DFT results

At the DFT-r2SCAN level, Ce(Gd) in CuGdO2 (space group P6_3/mmc, no. 194) (1 in 8) shows a largest local magnetic moment (spin contribution) of 6.741 Bohr magnetons.